DFT results

[LDA] ordered Mo0.25W0.75Te2, 2D slab (remark: doubtful: the cell and its end members may not have kept one structure): ΔE_mix vs. isostructural 2D MoTe2 and 2D WTe2 = -0.813 meV per atom
[MACE-MPA-0 (machine-learned potential)] Mo3WTe8, sheet: ΔE_mix vs. isostructural 2D MoTe2 and 2D WTe2 = 1.148 meV per atom
[GGA-PBEsol] molybdenum tungsten telluride (MoW2Te6), 2D slab (remark: doubtful: the cell and its end members may not have kept one structure): ΔE_mix vs. isostructural 2D MoTe2 and 2D WTe2 = -0.967 meV per atom